With CHGNet 0.3.0 (machine-learned potential), we obtain for NiAg3O6 in Cmmm (remark: doubtful: it relaxed to a cell whose proportions differ from the given one's by over 8%) a volume of 13 Å³ per atom. With HSE06+D3, we obtain for cubic Ar in #225 (P = 4.5 GPa) a volume of 27 Å³ per atom.